DFT results

When CoN2 (P-3m1) is calculated with rev-vdW-DF2 (remark: without LO-TO splitting), the highest-frequency Γ mode without LO–TO splitting is 530 1/cm.
When Na2SrSnO4 (P-6m2) (-0.8% uniaxial strain parallel to [0001]) is calculated with GGA-PBE (remark: doubtful), the reciprocal of the direction-averaged inverse hole effective mass is 2.954 mₑ.
When Hf2Zr3O10 (I4/mmm) (+1% biaxial strain in the (001) plane) is calculated with PET-OMAD-S (machine-learned potential), the strain energy E_s is 4.062 meV per atom and the avg. in-plane stress (+ = tension) is 5.922 GPa.
We ran GGA-PBE on Y2GeSiO7 (Cm) and found that its electron effective mass is 0.48 mₑ.
We ran LDA on Li2PbPSb (P4mm) (constrained to the Li2PbPAs lattice) and found that its theoretical band-gap energy is 0.0 eV.
We ran HSE06@PBE on In2GaAlO6 (Cm) (biaxially strained by -3.6% in the (100) plane) and found that its theoretical minimum direct energy gap is 3.463 eV.
When Pb3PSb (P2) (ordered variant in P2) is calculated with GGA-PBEsol, the ρ_calc is 7.588 g/cm3, the mean nearest-neighbour distance is 2.933 Å, the lattice constant a is 7.119 Å, the b is 6.778 Å, the lattice constant c is 10.83 Å and the β (conventional cell) is 103.4 °.
We ran GGA-PBE on RuCo2Cu (Cm) (biaxially strained by +1.5% in the (100) plane) (remark: doubtful) and found that its density of states N(E) averaged over approximately E_F ± 0.2 eV is 1.184 states/eV per atom and its avg. in-plane stress (+ = tension) is 6.090 GPa.
When TiSi2O6 (C222) (at 6 GPa) is calculated with PBE+D2, the theoretical band-gap energy is 4.4 eV.
When WMoS3Se (R3m) (-1.5% biaxial strain in the (0001) plane) is calculated with rev-vdW-DF2, the electron effective mass is 0.55 mₑ.
We ran PET-OMat-S (machine-learned potential) on PdAg (P-6m2) and found that its volume per atom is 16 Å3/atom.
We ran GGA-PBEsol on SnGe3Se4 (C2/m) and found that its volume per atom is 23 Å3/atom.
When Ti3NbCo12 (Cmmm) (-2.25% biaxial strain in the (010) plane, other dimensions held) is calculated with PET-OMat-S (machine-learned potential), the strain energy E_s is 17.61 meV per atom and the avg. in-plane stress (+ = tension) is -11.74 GPa.
When Se5Te (C2) is calculated with r²SCAN+D3(BJ), the theoretical band-gap energy is 0.5 eV.
When RbCdF3 (Pm-3m) (constrained to the RbZnF3 lattice) is calculated with PET-MAD-S 1.6 (machine-learned potential) (remark: without LO-TO splitting), the highest-frequency Γ mode without LO–TO splitting is 676 1/cm.
When cubic Rb2Te is calculated with GGA-PBE, the volume per atom is 53 Å3/atom.